Simulation summary

1. a-HfO2 (6.7 OH/nm²), reaction O-H* + HfCpCl3 → O-HfCl3* + CpH (HfCpCl3 = trichloro(cyclopentadienyl)hafnium) at a full inhibitor layer of acetylacetone (enol) (bound by Hacac + OH* → C5H7O2* + H2O; 3.3 per nm²), less one molecule per cell,, surface cell area 1.19 nm²: r²SCAN+rVV10 (remark: not checked against measurements; one patch of a glass that a learned potential made) transition-state energy (relative to the separated reactants) 0.88 eV, activation barrier (from the adsorbed state) 1.39 eV, shift of the transition-state energy by the inhibitor (inhibited less uninhibited surface, each at its best site) 2.12 eV, reaction energy (from the separated reactants to the adsorbed products) 0.15 eV, reaction energy (from the separated reactants to the separated products) -1.45 eV